Simulation summary

According to GGA-PBEsol, monoclinic hafnium niobium carbide (HfNb2C2) (No. 12) has a density of states N(E) averaged over approximately E_F ± 0.4 eV of 0.336 states/eV per atom. At the r²SCAN level, tetragonal intermetallic Y5Cu4Ga (No. 123) shows a density of states N(E) averaged over approximately E_F ± 0.4 eV of 0.639 states/eV per atom. According to TPSS, the Cd_Ca defect in rhombohedral calcium scandium sulfide (CaScS2) (No. 166) (1-in-7 replacement) has a density of states N(E) averaged over approximately E_F ± 0.4 eV of 0.443 states/eV per atom. At the HSE06 level, the v_In⁰ defect in tetragonal Zr2Pd2Ag2InAl (No. 115) (32-atom supercell) shows a density of states N(E) averaged over approximately E_F ± 0.4 eV of 0.387 states/eV per atom. At the r²SCAN level, Fe2Co7Si3 (Immm) shows a density of states N(E) averaged over approximately E_F ± 0.4 eV of 0.288 states/eV per atom, a spin polarisation near the Fermi level of 15.34 %, a polycrystalline shear modulus in the Voigt-Reuss-Hill approximation of 118.0 GPa, an aggregate Young's modulus Y (VRH) of 303.6 GPa, a maximum atom-resolved spin moment of 3.023 μB and a ΔE_mix vs. Fm-3m Fe3Si and Fm-3m Co3Si of -136.7 meV atom⁻¹. At the r²SCAN level, the Ag_Au defect in rhombohedral intermetallic Au2Sn3 (No. 167) (1-in-12 replacement) shows a density of states N(E) averaged over approximately E_F ± 0.4 eV of 0.422 states/eV per atom. According to mBEEF, La substituting for Ba in Ba2Pt8As (Cm) (1 in 6) has a density of states N(E) averaged over approximately E_F ± 0.4 eV of 0.480 states/eV per atom. At the LDA level, the N_S defect (site 4 of 4) in trigonal tantalum copper sulfide (Ta2CuS4) (No. 156) (1-in-16 replacement) shows a density of states N(E) averaged over approximately E_F ± 0.4 eV of 0.399 states/eV per atom.